According to r2SCAN+rVV10, the etch step (*N)2(*NH)Si(NH2) + HF(g) → (*N)(*NH)SiF(NH2) + *NH (HF breaking the Si-N back bond (to *N), with a neighbouring group of the surface as the proton's relay) on NH2/NH-terminated a-Si3N4 (4.3 NH2 nm⁻², 4.3 NH nm⁻²) (reacting Si initially has N nearest neighbors at 1.71, 1.71, 1.81 and 1.85 Å and loses its bond to the one at 1.85 Å, 1.16 nm² cell) (remark: not checked against measurements; one patch of a glass that a learned potential made; one site of one small amorphous model; the surface is metastable, as it has a lower form) has a reaction energy ΔE at the best site identified (product minus isolated reactants) of -2.32 eV. According to HISS, an O vacancy near the interface of SiO2 on Si3N4 (model 2) (3.2 Å into the amorphous SiO2 from interface 1, at a site bonded to 2 Si) (remark: one site in one model; the same calculation in HSE06 missed its lab check) has an effective Hubbard correlation energy U of the defect at charge +1 of -1.51 eV and an effective Hubbard correlation energy U of the defect at charge 0 of 4.83 eV. According to harmonic transition-state theory on rev-vdW-DF2, the reaction Hf(HN(CH3)2)(N(CH3)2)3N* → Hf(N(CH3)2)3N* + HN(CH3)2* on Hf/N-terminated HfN(100) (remark: this method missed its lab check on barriers; only an estimate, as no saddle converged) has a lg(k_fwd/s⁻¹) at 200 °C of 5.1, a lg(k_fwd/s⁻¹) at 300 °C of 6.8, a lg(k_fwd/s⁻¹) at 400 °C of 8.1 and a log10(k_rev/s⁻¹) at 300 °C, per site at unit coverages of 2.3. At the rev-vdW-DF2 level, out-diffusion of fluorine at the (110) face of tungsten (F areal density 1.8 nm⁻², from the energetically preferred site 2.15–4.3 Å below the surface to that in the top 2.15 Å) (remark: not checked against measurements; not the effective barrier, as the route passes a lower minimum that would trap the atom) shows an ETS − EIS without zero-point energy of 0.93 eV. At the r2SCAN+rVV10 level, a Fe_Mg center in MgZnSe2 (magnesium zinc selenide) (space group P-4m2, No. 115) (ordered phase of the alloy) shows a number of singly occupied orbitals in the +1 charge state of 5, a number of singly occupied orbitals in the 0 charge state of 4, a number of singly occupied orbitals in the -1 charge state of 3, a m_loc(Fe), q = +1, PAW-sphere projection of 3.75 μ_B, a m_loc(Fe), q = 0, PAW-sphere projection of 3.44 μ_B and a m_loc(Fe), q = -1, PAW-sphere projection of 2.76 μ_B. At the RPBE on r2SCAN geometries level, vacancy-mediated migration of W in purple plague (space group Fm-3m, No. 225) (substituting for Al, as a complex with a vacant Al site) (remark: not checked against measurements; activation energies built on it missed their lab check) shows a 3D migration barrier of 2.22 eV and a maximum saddle-point energy of the dopant-moving jumps, with the lowest dopant–vacancy pair as zero of 2.23 eV. At the LDA on r2SCAN+rVV10 geometries level, a substrate-free Hf0.5Zr0.5O2 film with a thickness of 6 cation layers, cut parallel to the (001) plane of the polar Pca21 crystal (polarization along c, alternating Hf and Zr planes, 1×2 surface cell, 2 × (OH⁻ on +P, H⁺ on −P), 1 Be on Hf sites and 1 O vacancy per 53 Å² cell, dopants in the surface cation layer on the +P side) (remark: not checked against measurements; includes a lasting rearrangement of the host; sensitive to the arrangement of H) shows a change in vacuum-level discontinuity on dopant incorporation (surface with positive polarization charge minus surface with negative polarization charge) of 0.14 eV. At the DFT (r2SCAN) level, the V_Sc–N_O pair in cubic scandium oxide (space group Ia-3, No. 206) (charge +4, C1 symmetry, local vibrational mode: the 3rd highest of 5 found about its light atoms, mostly of atoms other than the defect's N) (remark: its lab check passed, but had no case like this) shows a harmonic wavenumber shift Δν for ¹⁵N-for-¹⁴N substitution at the defect's nitrogen atom of -1.9 cm-1. According to DFT-PBEsol, the band of the antisymmetric C-H stretch of CH3 bonded to C (4 modes per cell) at the reacting site before the step O-SiH2(NEt2)* + H2O → O-SiH2(OH)* + HNEt2 (earlier: SiH2(NEt2)2 binds at O-H and loses NEt2 as HNEt2) on OH-terminated amorphous InGaZnO4 (6.9 OH nm⁻²) (cell area 1.2 nm²) (remark: such values missed their lab check in r2SCAN+rVV10; one small patch, and a learned potential made the glass) has an intensity-weighted centroid of the harmonic frequencies of 3032 cm-1. According to r2SCAN+rVV10 on rescaled rev-vdW-DF2 geometries, Sn_Si in TiSi(210) (Si/Ti-terminated, site depth 3.4 Å) (b shortest, a longest axis (b < c < a)) (remark: the same calculation in rev-vdW-DF2 missed its lab check on pure metals) has an energy to substitute tin for silicon, with solid α-tin and solid silicon as reservoirs of 2.11 eV and an E_seg (vs. equivalent site 5.0 Å deep, negative when this site is preferred) of 0.12 eV. According to TASK on r2SCAN geometries, α-Ga2O3 (R-3c) with In/(In+Ga) = 6.25% (2.6×10²¹ cm⁻³) (periodic dopants in the neutral charge state, lattice vectors of the r2SCAN-relaxed undoped host, spin-orbit effects omitted) (remark: not checked against measurements) has a number of free carriers each dopant contributes to the host bands of 0.00. According to r2SCAN on HSE06 geometries, the H_i–Te_P pair in gallium phosphide (charge +1, spin 1/2, about Cs symmetry, nucleus: P with 4 Ga at 2.36 to 2.37 Å, 2.36 Å from the atom with the most spin, mean of 2 alike) (remark: this charge is never the stable one) has a N↑ − N↓ in the atom's Voronoi cell of 0.039 electrons. According to optB88-vdW//rev-vdW-DF2, atomic H on MeCp/Rh(111) (2.5 MeCp per nm²) (surface cell area 1.57 nm²) (remark: the same calculation in rev-vdW-DF2 missed its lab check on clean surfaces; the clean surface's cell may differ in width) has a change in adsorption energy relative to the clean surface (positive = weaker binding) of 0.11 eV. According to ωB97M-V/SMD//B3LYP-D4, the aqueous oxidation of the Si-Si bond of Si(OH)3-SiH2F (a cluster model of silicon) by H2O2 (3 further explicit waters, etchant at 1 mol/L, multistep oxidation) (remark: this method missed its lab check) has a gas-phase electronic component of the free-energy barrier at 25 °C of 0.4 kJ mol⁻¹, a continuum solvation contribution to ΔG‡ at 25 °C of 13.8 kJ mol⁻¹, a zero-point correction to the Gibbs free energy barrier at 25 °C of -0.1 kJ mol⁻¹, a thermal enthalpy contribution to the Gibbs free energy of activation at 25 °C of -0.1 kJ mol⁻¹ and an entropic contribution (−TΔS‡) to the Gibbs free energy of activation at 25 °C of 51.7 kJ mol⁻¹. According to PBEsol on r2SCAN geometries, bismuth interstitial in amorphous Ni50Ta50 (inserted into the largest voids, then relaxed, average over sites) (remark: the same calculation in r2SCAN missed its lab check; a learned potential made the glass; single hops understate the barrier to diffusion) has a minimum single-hop barrier of 1.63 eV. According to DD-r2SCAN, the S_O–S_O pair in monoclinic hafnium oxide (space group P2_1/c, No. 14) (most stable geometry for each charge state) (remark: not checked against measurements) has a (0/−) CTL above the VBM of 6.04 eV, a pressure coefficient of ε(0/-1) − EV of 32 meV/GPa and a d[EC − ε(0/-1)]/dP of -24 meV/GPa. According to hybrid DFT (HSE06), La on Zr's site next to N on O's site in ZrSiO4 (space group I41/amd) (charge +1, spin 1/2, about C1 symmetry, nucleus: O with 1 Si at 1.61 Å, 1 Zr at 2.17 Å and 1 La at 2.29 Å, 4.84 Å from the atom with the most spin) (remark: a lower, rearranged state exists) has a ¹⁷O hyperfine coupling (Axx + Ayy + Azz)/3 of -3.93 MHz, an anisotropic ¹⁷O hyperfine coupling constant b (A∥ = a + 2b) of -1.01 MHz, an electric quadrupole interaction constant eQV_zz/h of O-17 of -2.84 MHz, a η of 0.41, a N↑ − N↓ in the atom's Voronoi cell of 0.005 electrons and a PAW-sphere s spin population of the atom of 0.001 electrons. At the harmonic transition-state theory on rev-vdW-DF2 level, Al(CH3)2Cl* → Al(CH3)Cl* + CH3* on Al/Rh-terminated RhAl(110) with 15.8 Rh/nm² preadsorbed (surface cell area 1.01 nm²) (remark: this method missed its lab check on clean surfaces' barriers; no saddle, as the path falls straight to the products; may be too fast, as any rise to the separated fragments isn't counted) shows a log₁₀ of the surface reaction probability per collision from the gas phase at 300 °C of 0.0. At the DFT-PBEsol level, a single Mg adatom on bare GaN(10-10) (remark: the same calculation in r2SCAN+rVV10 missed its lab check on barriers; the adatom is metastable, as it's lower once it enters or rearranges the surface) shows an adatom migration barrier for hopping in the most favourable direction of 0.234 eV and an Ea for hopping along the second-fastest diffusion direction of 1.113 eV. According to binary-encounter-Bethe (BEB) theory on G0W0 levels//ωB97X-D3(BJ), gaseous SeCl(OMe) (name: chloro(methoxo)selenium) (remark: not checked against measurements) has an electron-impact ionisation rate coefficient for Maxwellian electrons at kT = 2 eV of 3.8e-16 m³/s, an electron-impact ionisation rate coefficient for Maxwellian electrons at kT = 3 eV of 2.8e-15 m³/s, an electron-impact ionisation rate coefficient for Maxwellian electrons at kT = 5 eV of 1.8e-14 m³/s and an electron-impact ionisation rate coefficient for Maxwellian electrons at kT = 10 eV of 8.8e-14 m³/s. At the HISS level, the F_O defect in a-In-Zn-O (In/Zn = 2/1) (remark: a learned potential made the glass; not checked against measurements; a lower hop is often missed; one hop doesn't show how mobile it is; the sites that gave a value needn't be typical) shows a σ over sites of the minimum single-hop migration barrier, F at q = +1 of 0.37 eV. According to optB88-vdW//rev-vdW-DF2, BH2OC(CH3)(CHC(CH3)(O))* → acac* + BH2* on Ni(111) (acac: acetylacetonate) (remark: the same calculation in rev-vdW-DF2 missed its lab check; a lower, chelated state may have been missed) has an activation barrier relative to the adsorbed reactant of 0.78 eV. According to DD-PBE0 on r2SCAN geometries, one additional La atom in normal-density a-SiO2 (bond-switching model) (charge +3, Fermi level at the gap centre, ⟨lowest-energy site⟩ averaged over the simulation cells) (remark: not checked against measurements; the glass is a bond-switching model) has an insertion energy relative to an isolated La atom of -5.44 eV. At the LAK on r2SCAN geometries level, a Ga atom (bonded to 4 O; 3.79 Å from the defect) at interstitial H (charge -1; as a hydroxyl; nearest metals Ga at 2.4 Å, In at 2.8 Å, In at 3.0 Å, In at 3.2 Å and Ga at 3.2 Å) in a-InGaZnO (In:Ga:Zn = 3:2:1) (remark: such values missed their lab check; a learned potential made the glass; it may ionize in a larger cell; metals trap two of the electrons, and in HSE06 such forms are almost never as stable as charge +1; includes a lasting rearrangement of the glass) shows a gallium-71 quadrupolar coupling C_Q of 17.7 MHz.